Computed values

formula  space group  case  theory  remark  result
gadolinium- and gallium-doped Pca2_1 Hf$_{0.5}$Zr$_{0.5}$O$_{2}$ with the two dopants on 6.25% and 6.25% of the cation sites respectively and 3.12% of the O sites vacant for charge compensation  -  stress-free, one quasi-random Hf14Zr14Gd2Ga2O62 cell, single domain, axis 1 the long one and 3 along the polarization as counted from fluorite  DFT (LDA)  not checked against measurements  piezoelectric constant d33 -3.9 pm/V; piezoelectric constant d31 2.2 pm/V; piezoelectric constant d32 -2.5 pm/V; piezoelectric constant d15 1.0 pm/V; piezoelectric constant d24 11.2 pm/V; piezoelectric constant d33,f of a clamped film (along c) -3.96 pm/V
4-cation-layer rutile (P42/mnm) GeO$_{2}$(110) slab in vacuum  -  bare  r2SCAN+rVV10  not checked against measurements  surface energy (mean of both faces) 1.42 J/m²; energy relative to the bulk rutile (P42/mnm) phase 397.5 meV per cation; magnitude of the difference between its faces' vacuum levels 0.00 eV
amorphous In-Ga-Zn oxide (In:Ga:Zn = 2:1:1)  -  O atom (bonded to 2 In and 1 Zn; 3.59 Å from the defect) at interstitial H (charge +1; as a hydroxyl; nearest metals Zn at 2.3 Å, Ga at 2.4 Å, Zn at 2.9 Å, Zn at 3.0 Å and In at 3.0 Å)  DFT (r2SCAN)  such values missed their lab check; a learned potential made the glass; the structure isn't a minimum in HSE06  quadrupole coupling C_Q of ¹⁷O 3.71 MHz; field-gradient asymmetry η 0.15
V$_{2}$AlC (vanadium aluminum carbide)  P6$_{3}$/mmc  H in an interstitial position ($\mathrm{H_{i}}$), most stable site, H taken from H2 gas  RPBE on rescaled r2SCAN geometries  not checked against measurements  solution energy (without zero-point energy) 0.44 eV; solution energy (with zero-point energy from r2SCAN) 0.48 eV
In$_{3}$AlAs$_{4}$ (indium aluminum arsenide)  P$\bar{4}$3m  Cr replacing In ($\mathrm{Cr_{In}}$), an ordered alloy  r2SCAN+rVV10  -  unpaired electrons (charge +1) 2; unpaired electrons (charge 0) 3; unpaired electrons (charge -1) 4; local moment on the Cr atom (charge +1, in its PAW sphere) 2.60 μB; local moment on the Cr atom (charge 0, in its PAW sphere) 2.96 μB; local moment on the Cr atom (charge -1, in its PAW sphere) 3.31 μB
amorphous La$_{2}$O$_{3}$/amorphous SiO$_{2}$ heterostructure  -  O atom (bonded to 4 La at 2.31 to 2.61 Å; 6.1 Å into the amorphous La2O3 from the interface) in a stack  r2SCAN ΔSCF on HSE06 geometries  atoms' shifts narrowly missed their lab check; one small model of the interface  core-level O 1s binding-energy shift (relative to the mean line inside the amorphous La2O3) 0.22 eV
SiI$_{2}$ on Ni/Si-terminated NiSi(111)  -  -  optB88-vdW//rev-vdW-DF2  the same calculation in rev-vdW-DF2 missed its lab check on binding energies; the surface itself rearranges; a bond is so stretched that an adsorbate may be little more than its pieces; some starts fell apart, so it may be short-lived  harmonic free energy of adsorption at 10 Pa (200 °C) -1.28 eV; harmonic free energy of adsorption at 10 Pa (300 °C) -1.01 eV; harmonic free energy of adsorption at 10 Pa (400 °C) -0.74 eV
amorphous SiO2 with 4.1 OH per nm²  -  reaction O-H* + SiH2I2 → O-SiH2I* + HI (first ligand exchange), 1.45 nm² cell  ωB97M-V//r2SCAN+rVV10 with a CCSD(T) cluster correction  r2SCAN+rVV10 missed its lab check on barriers; one patch of a glass that a learned potential made  activation barrier (from the adsorbed state) 1.05 eV; transition-state energy (relative to the separated reactants) 0.32 eV; reverse barrier (from the adsorbed products) 1.00 eV; overall barrier (largest rise from any state to a later one, desorption included) 1.05 eV
Al(CH$_{3}$)$_{3}$(a) + MoBr$_{4}$(a) → Al(CH$_{3}$)$_{3}$Br(a) + MoBr$_{3}$(a) on a Mo(110) surface  -  -  harmonic transition-state theory on rev-vdW-DF2  this method missed its lab check on barriers; close to its periodic image, so may depend on the cell's size; only an estimate, as no saddle converged; a reactant or product has no intact minimum  log10 of the forward rate constant in s⁻¹ (200 °C, per site at unit coverages) 9.7; log10 of the forward rate constant in s⁻¹ (300 °C, per site at unit coverages) 10.3; log10 of the forward rate constant in s⁻¹ (400 °C, per site at unit coverages) 10.7
the reaction CNH* → CN* + H* on Si-terminated MnP-type RhSi(011) (axes b < a < c)  -  -  rev-vdW-DF2  -  N-H distance in the transition state (breaking bond) 1.33 Å; magnitude of the transition state's imaginary frequency (rigid slab) 1008 cm-1; net Bader charge on the adsorbate in the transition state -0.60 e; zero-point correction to the forward barrier -0.22 eV
HfO$_{2}$ (Pca2₁)  -  (111) film at +2% biaxial strain, uniform polarization reversal through the tetragonal structure  DFT-PBEsol  the same calculation in r2SCAN+rVV10 missed its lab check; the tetragonal structure is no minimum here, so the path may pass by others; real films switch at far lower fields  intrinsic coercive field from the path's steepest slope (forward) 14.4 MV/cm; intrinsic coercive field from the path's steepest slope (backward) 14.4 MV/cm
hcp Ru(10-10) roughened by 0.5 monolayer of its own atoms on random lattice sites  -  mean of 2 samples, cut with its top layer 0.78 Å above the next, 92 Å² surface cell  LAK + Boltzmann transport  the same calculation in r2SCAN missed its lab check  diffuseness 1 - p of electron scattering (share of drift momentum lost, 0 if specular) 0.829; added resistivity times thickness per surface of a thick film (averaged over current directions) 5.61 μΩ cm nm; added resistivity times thickness per surface of a thick film (current along [1-210]) 7.71 μΩ cm nm; added resistivity times thickness per surface of a thick film (current along [0001]) 3.51 μΩ cm nm